transition-state theory on rev-vdW-DF2//r2SCAN+rVV10 (no better than guessing on published processes) gives the initial uptake of MoCl5 after the inhibitor acetylacetone (enol) (100 Pa; a layer with a one-molecule gap in each cell wherever it stays) on pair of bare Mo(110) and, as its reference, amorphous SiO2 with 4.1 OH/nm² (under 10 Pa of precursor) (remark: this method missed its lab check on sticking probabilities; first steps on ideal surfaces, not a film's selectivity; one patch of a glass that a learned potential made; the limits are for a further step that takes 1 s or no time; the slab has a lower form; this approach missed its lab check on selectivity; uptake on Mo(110) may be too high; uptake on SiO2 may be too low) a lower bound on the uptake rate on Mo(110) relative to that on SiO2 at 550 °C, as log10 of -0.2 and an upper limit of log10 of the uptake rate on Mo(110) over that on SiO2 at 550 °C of 2.8.